Computed values

Si at the Σ17 (530)/[001] STGB of body-centered cubic Mo, one solute atom per 0.87 nm² | DFT-r2SCAN (remark: this method missed its lab check) | min E_seg vs. substitutional solute in bulk Mo (E_seg < 0: segregation favored): -0.64 eV